CdSnO₂ (space group Cm) by rev-vdW-DF2 -> ⟨d_NN⟩ (Cd site, 2-fold coordination) 2.319 Å
BaCdF2Cl2 (space group R-3m), on the lattice of BaHgF2Cl2 by PBEsol (remark: doubtful) -> ⟨d_NN⟩ (Cd site, 2-fold coordination) 2.352 Å